Calculated properties

Within r²SCAN, ZnAl2SiO6 (space group P-31m) is found to have a magnetic moment per atom of 0.00 μB per atom. SrAcFe3O7 (space group P21) was studied in r2SCAN+U, where its magnetic moment per atom equals 0.00 μB per atom. T′-Nd2CuO4 (space group I4/mmm) was studied in r2SCAN+U (remark: 4f moments left out), where its magnetic moment per atom equals 0.00 μB per atom. Within r2SCAN+rVV10, ThTe2 (space group P-62m) is found to have a magnetic moment per atom of 0.00 μB per atom.